{"compound": "CaNbVO₆", "space_group": "Cm, no. 8", "method": "DFT (r2SCAN)", "remark": "doubtful: the cell and its end members may not have kept one structure", "mixing energy relative to CaV₂O₆ and CaNb₂O₆ in the C2/m structure [meV atom⁻¹]": 14.19}